Formula	Symmetry	System	Method	Result
monoclinic indium gallium nitride InGaN₂	Cm	(010) surface, slab thickness = 6.7 Å	PW91	ionisation energy 5.46 eV
B20 RhGe	P213	Sb substituting for Ge, 1 in 16	r²SCAN	lattice parameter along the a axis 4.939 Å; avg. dopant–NN distance (13 neighbors) 2.912 Å; ΔV_atom/V_atom 2.115 %